Crystal & Space group & System & Theory & Remark & Result \\
\hline
Cs2NaInBr4 & P2/m & - & HSE06 & without LO-TO splitting & highest Γ-point phonon frequency 111 1/cm \\
AlBN$_{2}$ & Pm, No. 6 & +0.75% biaxial strain in the (100) plane & r2SCAN+rVV10 & - & E$_{strain}$ 0.885 meV/atom; average in-plane stress (tensile positive) 2.313 GPa \\
YLiSe$_{2}$ & P3m1, No. 156 & - & v2-sregTM & - & electron band mass 0.84 m_e \\
Sc2H2FBr3 & P3m1 & - & rev-vdW-DF2 & - & calculated bandgap 2.9 eV \\